DFT results

DFT (PBEsol) run on MgCdSSe [Pmm2, orthorhombic] finished: lowest Γ-point phonon frequency excluding acoustic modes (imaginary reported as negative) = 61.84 1/cm, average electronic part of the relative permittivity = 5.522
DFT (PBE) run on LaGaB₂O₆ [R3, rhombohedral] (remark: doubtful) finished: hole effective mass (harmonic mean over directions) = 3.888 m_e
DFT (PBEsol) run on magnesium zinc sulfide MgZn₃S₄ [Pm, monoclinic], +1.2% uniaxial strain along [010] finished: unit cell dimension a = 6.262 Å, cell parameter along the b axis = 3.879 Å, lattice parameter c = 6.628 Å, calculated density = 3.596 g/cm^3, mean nearest-neighbour distance = 2.333 Å, minimum first-shell coordination distance d_min of S = 2.303 Å
EAM (force field) run on hcp Ru [P6₃/mmc, hexagonal], +1.5% biaxial strain in the (0001) plane finished: energy difference ΔE with respect to the unstrained lattice = 4.785 meV per atom, half-trace of the in-plane stress tensor (compression negative) = 3.406 GPa